First-principles data

HSE06 hybrid DFT gives Cs4ZnCdSb2H2 (Pm, #6) (remark: doubtful: it includes the strain energy of another functional's geometry) an energy of mixing from Cs2CdSbH and Cs2ZnSbH in the P21/m structure of 3.777 meV/atom.